## Ir (Fm-3m), cleavage through a sheet of interstitial H in the (100) plane, 27.08 H per nm² or 2 per primitive cell of the plane, neutral cell, cut between atomic planes 1.92 Å apart, with H in the crystal before cleaving
r2SCAN results
remark: the guests by themselves already part the crystal
QTAIM atomic charge q(H): -0.12 e
minimum H-Ir distance: 1.786 Å
expansion perpendicular to the sheet: 2.38 Å

## single H atom inserted into amorphous TaC, in one cell, at the highest saddle of the easiest endless path, with nearby atoms C 1.44, Ta 1.86, Ta 1.88 Å away
r2SCAN results
remark: a learned potential made the glass
Bader charge Q_B of hydrogen: -0.30 e
est. partial vol. of H: 2.6 Å3
maximum host-atom displacement d_max (found for tantalum): 0.17 Å

## hydrogen-occupied oxygen vacancy (one H) in a-In-W-Zn-O, metal atomic ratio In:W:Zn = 3:1:2, charge 0, with H bonded to Zn at 1.67 Å, Zn at 1.76 Å, and 2.68 Å from the nearest O
r2SCAN results
remark: a learned potential made the glass
QTAIM charge of H: -0.45 e

## Ta5N6 (P63/mcm), H migration by the interstitial mechanism, at the highest saddle for diffusion along [001], H next to 1 N
r2SCAN results
remark: the real crystal is probably full of vacancies, unlike this ideal one
QTAIM atomic charge q(H): -0.06 e
QTAIM atomic basin volume of H: 3.1 Å3

## Nb (Im-3m, #229), interstitial H atom, 108-site supercell
r2SCAN results
QTAIM atomic charge q(H): -0.68 e
minimum H-Nb distance: 1.92 Å
H coordination number (CN): 4
trace of the relaxation volume tensor: 3.0 Å3
minimum principal value of the elastic dipole tensor P_ij: 3.2 eV
intermediate eigenvalue of the elastic dipole tensor: 3.2 eV

## single H atom inserted into amorphous Ru80P20, in one cell, at the highest saddle of the easiest endless path, with nearby atoms Ru 1.74, Ru 1.76, Ru 1.83, Ru 2.10, Ru 2.21 Å away
r2SCAN results
remark: a learned potential made the glass
Bader charge Q_B of hydrogen: -0.19 e
est. partial vol. of H: 3.0 Å3
maximum host-atom displacement d_max (found for ruthenium): 0.12 Å

## an O vacancy holding one H in amorphous Sn-Zn oxide (Sn:Zn = 1:1), charge 0, with H bonded to Zn at 1.59 Å, Zn at 1.74 Å, and 2.44 Å from the nearest O
r2SCAN results
remark: a learned potential made the glass
QTAIM charge of H: -0.39 e

## an O vacancy holding one H in amorphous In-La oxide (In:La = 5:1), charge 0, with H bonded to In at 1.87 Å, La at 2.53 Å, and 2.77 Å from the nearest O
r2SCAN results
remark: a learned potential made the glass
QTAIM charge of H: -0.49 e